DFT results

We ran PBEsol on La2Ni3Pt (space group R-3m) (with the lattice vectors of Ca2PtNi3) and found that its elastic tensor component C33 is 257.8 GPa, its elastic tensor component C44 is 54.91 GPa, its Hill-averaged Poisson ratio is 0.352, its longitudinal wave speed cL in a polycrystal is 4.700 km/s, its aggregate shear-wave velocity VS is 2.244 km/s and its Debye temperature from elastic wave velocities is 300.7 K.

We ran HSE06 on Br2CsI4Rb (space group R-3m) and found that its elastic tensor component C33 is 21.97 GPa, its elastic tensor component C44 is 2.01 GPa, its Hill-averaged Poisson ratio is 0.339, its longitudinal wave speed cL in a polycrystal is 1.563 km/s, its aggregate shear-wave velocity VS is 0.771 km/s and its Debye temperature from elastic wave velocities is 71.60 K.

We ran PBEsol on C3ScTl3 (space group P63/mmc) and found that its elastic tensor component C33 is 105.7 GPa, its elastic tensor component C44 is 40.23 GPa, its Hill-averaged Poisson ratio is 0.298, its longitudinal wave speed cL in a polycrystal is 3.903 km/s, its aggregate shear-wave velocity VS is 2.093 km/s and its Debye temperature from elastic wave velocities is 272.6 K.

When Ti3VC3N (space group R3m) is calculated with PBEsol, the elastic tensor component C33 is 541.2 GPa, the elastic tensor component C44 is 225.8 GPa, the Hill-averaged Poisson ratio is 0.207, the longitudinal wave speed cL in a polycrystal is 10.31 km/s, the aggregate shear-wave velocity VS is 6.266 km/s and the Debye temperature from elastic wave velocities is 975.5 K.